r2SCAN run on MnGa2SbO8 (Cmmm), at 5 GPa finished: net magnetic moment = 0.17 μB per atom
PBEsol run on Fe₂Sn (P-3m1, trigonal) finished: net magnetic moment = 1.24 μB per atom
r2SCAN+rVV10 run on Mn₂MoSeTe₅ (Cm, monoclinic) (remark: doubtful) finished: net magnetic moment = 0.54 μB per atom
r2SCAN run on V₃Co₄Si (Pmmm, orthorhombic) finished: net magnetic moment = 0.87 μB per atom
HSE06 run on LuFeZn₄ (F-43m, cubic) (remark: doubtful: the run may have ended in a false, metastable or unconverged electronic or spin state) finished: net magnetic moment = 0.25 μB per atom
PBEsol run on μ-Mo₆Co₇, at 1.5 gigapascals finished: net magnetic moment = 0.14 μB per atom
MS1 run on Cd₃MnS₃Se (Amm2, orthorhombic), +2% biaxial strain in (001), no Poisson relaxation finished: net magnetic moment = 0.62 μB per atom
WC run on Pb₄MnSe₂Te₃ (I4mm, tetragonal), ε_biax = +1.2% in the (001) plane (remark: not the ground state) finished: net magnetic moment = 0.50 μB per atom